Computed values

| Crystal | System | Theory | Shortest bond from adsorbate O to surface Y [Å] | Shortest bond from adsorbate C to surface O [Å] | Shortest hydrogen bond (O-H···O, from the surface's H to the acceptor) [Å] | Largest change in W-C bond length on adsorption [Å] | Largest change in C-O bond length on adsorption [Å] |
|---|---|---|---|---|---|---|---|
| W(CO)6 adsorbed at the hydroxylated (111) facet of bixbyite-structured Y2O3 bearing 3.1 bridging OH groups per nm² | molecularly adsorbed at 0.52 per nm² | r²SCAN+rVV10 | 2.37 | 1.36 | 2.03 | 0.204 | 0.119 |